Simulation summary

harmonic transition-state theory on r2SCAN+rVV10//rev-vdW-DF2 run on conversion of surface-bound SiCl2OC(CH3)(CHC(CH3)(O)) to surface-bound SiClOC(CH3)(CHC(CH3)(O)) plus one Cl adatom on the silicon-terminated (011) face of IrSi (b the shortest axis, c the longest) (remark: the same calculation in rev-vdW-DF2 missed its lab check on barriers) finished: log₁₀ of the forward rate constant kf (s⁻¹) at 200 °C = 10.9, log₁₀ of the forward rate constant kf (s⁻¹) at 300 °C = 11.3, log₁₀ of the forward rate constant kf (s⁻¹) at 400 °C = 11.5, log10 of the reverse reaction rate per site in s⁻¹ at unit coverages and 300 °C = 1.0
harmonic transition-state theory on optB88-vdW//rev-vdW-DF2 run on elementary step CH2NH2* + * → CH2NH* + H* on Mo(321) (remark: the same calculation in rev-vdW-DF2 missed its lab check on barriers) finished: log₁₀ of the forward rate constant kf (s⁻¹) at 200 °C = 3.2, log₁₀ of the forward rate constant kf (s⁻¹) at 300 °C = 4.8, log₁₀ of the forward rate constant kf (s⁻¹) at 400 °C = 6.0, log10 of the reverse reaction rate per site in s⁻¹ at unit coverages and 300 °C = -2.5
harmonic transition-state theory on optB88-vdW//rev-vdW-DF2 run on elementary step BHCl2* + * → BHCl* + Cl* on W(110) (remark: the same calculation in rev-vdW-DF2 missed its lab check on barriers) finished: log₁₀ of the forward rate constant kf (s⁻¹) at 200 °C = 12.2, log₁₀ of the forward rate constant kf (s⁻¹) at 300 °C = 12.4, log₁₀ of the forward rate constant kf (s⁻¹) at 400 °C = 12.5, log10 of the reverse reaction rate per site in s⁻¹ at unit coverages and 300 °C = 3.9, log10 of the probability of reaction per surface impingement from the gas at 300 °C = 0.0
harmonic transition-state theory on RPBE//rev-vdW-DF2 run on Al(CH3)F* fragmentation step giving AlF* + CH3* on an IrAl(110) slab with an Al/Ir mixed termination finished: log₁₀ of the forward rate constant kf (s⁻¹) at 200 °C = 3.4, log₁₀ of the forward rate constant kf (s⁻¹) at 300 °C = 5.1, log₁₀ of the forward rate constant kf (s⁻¹) at 400 °C = 6.2, log10 of the reverse reaction rate per site in s⁻¹ at unit coverages and 300 °C = 5.5
harmonic transition-state theory on r2SCAN+rVV10//rev-vdW-DF2 run on the reaction IrCp(CO)2* → Ir(cyclo[CCHCHCHCH])(CO)2* + H* on Ir(211) (remark: the same calculation in rev-vdW-DF2 missed its lab check on barriers; a pose with a barely broken bond is lower; it probably has a faster way to split) finished: log₁₀ of the forward rate constant kf (s⁻¹) at 200 °C = 7.6, log₁₀ of the forward rate constant kf (s⁻¹) at 300 °C = 8.8, log₁₀ of the forward rate constant kf (s⁻¹) at 400 °C = 9.6
harmonic transition-state theory on RPBE//rev-vdW-DF2 run on reaction Si2H6* → 2 SiH3* on Si/Ti-terminated C54-TiSi2(131) (axes a < b < c) finished: log₁₀ of the forward rate constant kf (s⁻¹) at 200 °C = 4.8, log₁₀ of the forward rate constant kf (s⁻¹) at 300 °C = 6.1, log₁₀ of the forward rate constant kf (s⁻¹) at 400 °C = 7.0, log10 of the reverse reaction rate per site in s⁻¹ at unit coverages and 300 °C = -3.9, log10 of the probability of reaction per surface impingement from the gas at 300 °C = -5.0
harmonic transition-state theory on rev-vdW-DF2 run on Ti(NH3)Br3* dissociation to Ti(NH3)Br2* + Br* on the TiN(100) surface exposing both N and Ti (remark: this method missed its lab check on barriers) finished: log₁₀ of the forward rate constant kf (s⁻¹) at 200 °C = 4.6, log₁₀ of the forward rate constant kf (s⁻¹) at 300 °C = 6.1, log₁₀ of the forward rate constant kf (s⁻¹) at 400 °C = 7.2, log10 of the reverse reaction rate per site in s⁻¹ at unit coverages and 300 °C = 11.3
harmonic transition-state theory on RPBE//rev-vdW-DF2 run on SiH3SiH* dissociation to SiH3* + SiH* on NiSi2(111)-Si finished: log₁₀ of the forward rate constant kf (s⁻¹) at 200 °C = 9.4, log₁₀ of the forward rate constant kf (s⁻¹) at 300 °C = 10.0, log₁₀ of the forward rate constant kf (s⁻¹) at 400 °C = 10.4, log10 of the reverse reaction rate per site in s⁻¹ at unit coverages and 300 °C = 7.8
harmonic transition-state theory on rev-vdW-DF2 run on the reaction CH3CH2CHCH* → CH3CHCHCH* + H* on Si-terminated PtSi(011) (axes b < a < c) (remark: this method missed its lab check on barriers) finished: log₁₀ of the forward rate constant kf (s⁻¹) at 200 °C = 6.1, log₁₀ of the forward rate constant kf (s⁻¹) at 300 °C = 7.2, log₁₀ of the forward rate constant kf (s⁻¹) at 400 °C = 7.9, log10 of the reverse reaction rate per site in s⁻¹ at unit coverages and 300 °C = 1.5
harmonic transition-state theory on rev-vdW-DF2 run on OH* dissociation to H* and O* on the Al-terminated Al3Ti(110) surface (remark: this method missed its lab check on barriers) finished: log₁₀ of the forward rate constant kf (s⁻¹) at 200 °C = 8.6, log₁₀ of the forward rate constant kf (s⁻¹) at 300 °C = 9.3, log₁₀ of the forward rate constant kf (s⁻¹) at 400 °C = 9.9, log10 of the reverse reaction rate per site in s⁻¹ at unit coverages and 300 °C = 2.5
harmonic transition-state theory on rev-vdW-DF2 run on elementary step PFO* + * → PF* + O* on Rh(211) (remark: this method missed its lab check on barriers; the barrier may be too low, as DFT didn't follow the whole path) finished: log₁₀ of the forward rate constant kf (s⁻¹) at 200 °C = 4.4, log₁₀ of the forward rate constant kf (s⁻¹) at 300 °C = 5.8, log₁₀ of the forward rate constant kf (s⁻¹) at 400 °C = 6.8, log10 of the reverse reaction rate per site in s⁻¹ at unit coverages and 300 °C = 1.8
harmonic transition-state theory on optB88-vdW//rev-vdW-DF2 run on HCO* dissociation to CO* + H* on the CoSi2(110) surface exposing both Co and Si (remark: the same calculation in rev-vdW-DF2 missed its lab check on barriers; the saddle is mainly another motion than the bond's breaking) finished: log₁₀ of the forward rate constant kf (s⁻¹) at 200 °C = 5.7, log₁₀ of the forward rate constant kf (s⁻¹) at 300 °C = 7.2, log₁₀ of the forward rate constant kf (s⁻¹) at 400 °C = 8.2, log10 of the reverse reaction rate per site in s⁻¹ at unit coverages and 300 °C = 1.4
harmonic transition-state theory on optB88-vdW//rev-vdW-DF2 run on elementary step PH2* + * → PH* + H* on Ru(0001) (remark: the same calculation in rev-vdW-DF2 missed its lab check on barriers; the saddle is mainly another motion than the bond's breaking) finished: log₁₀ of the forward rate constant kf (s⁻¹) at 200 °C = 10.1, log₁₀ of the forward rate constant kf (s⁻¹) at 300 °C = 10.5, log₁₀ of the forward rate constant kf (s⁻¹) at 400 °C = 10.8, log10 of the reverse reaction rate per site in s⁻¹ at unit coverages and 300 °C = 5.2
harmonic transition-state theory on r2SCAN+rVV10//rev-vdW-DF2 run on reaction Co(iPr-amd)* + H* → Co* + HiPr-amd* on Co/Si-terminated CoSi(100), HiPr-amd: N,N'-diisopropylacetamidine, iPr-amd: N,N'-diisopropylacetamidinate (remark: the same calculation in rev-vdW-DF2 missed its lab check on barriers; the energy of spin polarization is rev-vdW-DF2's; may be too high, as its change with spin is borrowed; only an estimate, as no saddle converged; the slab's lower magnetic state isn't used) finished: log10 of the forward rate constant in s⁻¹ at 200 °C, per site at unit coverages = -10.3, log10 of the forward rate constant in s⁻¹ at 300 °C, per site at unit coverages = -6.0, log10 of the forward rate constant in s⁻¹ at 400 °C, per site at unit coverages = -3.0, log10 of the reverse reaction rate per site in s⁻¹ at unit coverages and 300 °C = 1.9
harmonic transition-state theory on RPBE//rev-vdW-DF2 run on surface reaction CH3CHCH* → CH3CCH* + H* on the Al-terminated γ-TiAl(110) surface (remark: the saddle is mainly another motion than the bond's breaking) finished: log₁₀ of the forward rate constant kf (s⁻¹) at 200 °C = 6.1, log₁₀ of the forward rate constant kf (s⁻¹) at 300 °C = 7.3, log₁₀ of the forward rate constant kf (s⁻¹) at 400 °C = 8.1, log10 of the reverse reaction rate per site in s⁻¹ at unit coverages and 300 °C = 2.9
harmonic transition-state theory on r2SCAN+rVV10//rev-vdW-DF2 run on the reaction Al(CH3CH(CH2)CH3)F* → Al(CH3CH(CH2)CH3)* + F* on Al-terminated Al3Ta(110) (remark: the same calculation in rev-vdW-DF2 missed its lab check on barriers) finished: log₁₀ of the forward rate constant kf (s⁻¹) at 200 °C = 5.4, log₁₀ of the forward rate constant kf (s⁻¹) at 300 °C = 6.9, log₁₀ of the forward rate constant kf (s⁻¹) at 400 °C = 7.9
harmonic transition-state theory on RPBE//rev-vdW-DF2 run on the reaction SiHI2* → SiHI* + I* on Si-terminated MnP-type RhSi(011) (axes b < a < c) finished: log₁₀ of the forward rate constant kf (s⁻¹) at 200 °C = 11.9, log₁₀ of the forward rate constant kf (s⁻¹) at 300 °C = 12.1, log₁₀ of the forward rate constant kf (s⁻¹) at 400 °C = 12.2, log10 of the reverse reaction rate per site in s⁻¹ at unit coverages and 300 °C = 10.6
harmonic transition-state theory on r2SCAN+rVV10//rev-vdW-DF2 run on CH3CH* dissociation to CH3C* + H* on the NiSi(111) surface exposing both Ni and Si (remark: the same calculation in rev-vdW-DF2 missed its lab check on barriers) finished: log₁₀ of the forward rate constant kf (s⁻¹) at 200 °C = 1.9, log₁₀ of the forward rate constant kf (s⁻¹) at 300 °C = 3.9, log₁₀ of the forward rate constant kf (s⁻¹) at 400 °C = 5.4, log10 of the reverse reaction rate per site in s⁻¹ at unit coverages and 300 °C = 2.7
harmonic transition-state theory on r2SCAN+rVV10//rev-vdW-DF2 run on the reaction Al(CH3CH(CH2)CH3)Cl* → AlCl* + CH3CH(CH2)CH3* on Al-terminated RuAl(100) (remark: the same calculation in rev-vdW-DF2 missed its lab check on barriers) finished: log₁₀ of the forward rate constant kf (s⁻¹) at 200 °C = 2.5, log₁₀ of the forward rate constant kf (s⁻¹) at 300 °C = 4.3, log₁₀ of the forward rate constant kf (s⁻¹) at 400 °C = 5.6, log10 of the reverse reaction rate per site in s⁻¹ at unit coverages and 300 °C = 9.3
harmonic transition-state theory on RPBE//rev-vdW-DF2 run on the reaction MoCl* → Mo* + Cl* on Si-terminated tetragonal MoSi2(112) precovered with 7.3 Si per nm², 1.24 nm² cell (remark: the surface itself rearranges; the layer rearranges into a higher form than its reference, and a lower one may exist; the saddle has no imaginary mode on a rigid slab; the search may have missed a lower arrangement of the layer) finished: log₁₀ of the forward rate constant kf (s⁻¹) at 200 °C = 8.4, log₁₀ of the forward rate constant kf (s⁻¹) at 300 °C = 9.1, log₁₀ of the forward rate constant kf (s⁻¹) at 400 °C = 9.6
harmonic transition-state theory on r2SCAN+rVV10//rev-vdW-DF2 run on the reaction Al(CH2CHCH2)* → Al* + CH2CHCH2* on Al/Rh-terminated RhAl(110) (remark: the same calculation in rev-vdW-DF2 missed its lab check on barriers) finished: log₁₀ of the forward rate constant kf (s⁻¹) at 200 °C = 4.6, log₁₀ of the forward rate constant kf (s⁻¹) at 300 °C = 5.7, log₁₀ of the forward rate constant kf (s⁻¹) at 400 °C = 6.5, log10 of the reverse reaction rate per site in s⁻¹ at unit coverages and 300 °C = 6.7
harmonic transition-state theory on RPBE//rev-vdW-DF2 run on the reaction Ta(CH3O)4* → Ta(CH3O)3* + CH3O* on Si-terminated TaSi2(10-12) finished: log₁₀ of the forward rate constant kf (s⁻¹) at 200 °C = -1.0, log₁₀ of the forward rate constant kf (s⁻¹) at 300 °C = 1.1, log₁₀ of the forward rate constant kf (s⁻¹) at 400 °C = 2.6
harmonic transition-state theory on RPBE//rev-vdW-DF2 run on elementary step SiH2CH3* + * → CH3* + SiH2* on Ni(111) finished: log₁₀ of the forward rate constant kf (s⁻¹) at 200 °C = -0.6, log₁₀ of the forward rate constant kf (s⁻¹) at 300 °C = 1.6, log₁₀ of the forward rate constant kf (s⁻¹) at 400 °C = 3.2, log10 of the reverse reaction rate per site in s⁻¹ at unit coverages and 300 °C = 8.4
harmonic transition-state theory on optB88-vdW//rev-vdW-DF2 run on SiHF2(ads) → SiHF(ads) + F(ads) on Si-terminated Mo3Si(110) (remark: the same calculation in rev-vdW-DF2 missed its lab check on barriers) finished: log₁₀ of the forward rate constant kf (s⁻¹) at 200 °C = 7.3, log₁₀ of the forward rate constant kf (s⁻¹) at 300 °C = 8.2, log₁₀ of the forward rate constant kf (s⁻¹) at 400 °C = 8.8, log10 of the reverse reaction rate per site in s⁻¹ at unit coverages and 300 °C = 10.1